Simulation summary

Q: What does DFT (PBEsol) give for Sn₂SiGe₃ in Imm2 (ε_biax = -1% in the (001) plane)?
A: The largest Ge–ligand distance in the first coordination shell is 2.616 Å and the strain component in the direction normal to (001) is 0.856 %.

Task: estimate the r2SCAN meta-GGA result for ordered Sn₀.₂₅Ge₀.₇₅S in C2/m (ε_biax = -3% in the (001) plane).
Answer: largest Ge–ligand distance in the first coordination shell 3.107 Å and strain component in the direction normal to (001) 2.394 %